- InHfTaO6 in P-31c, at 300 K: r²SCAN lattice thermal conductivity (a) 8.7 W/(m K), lattice thermal conductivity (b) 8.7 W/(m K), lattice thermal conductivity (c) 6.8 W/(m K)
- FO3SeY in P21/c, at 300 K: r²SCAN lattice thermal conductivity 2.9 W/(m K), isotopically pure lattice thermal conductivity 2.9 W/(m K), lattice thermal conductivity in 100 nm grains 2.3 W/(m K), lattice thermal diffusivity 1.2 mm²/s, isochoric heat capacity 2.42 MJ/(m³ K), heat capacity weighted anharmonic linewidth percent of frequency 2.2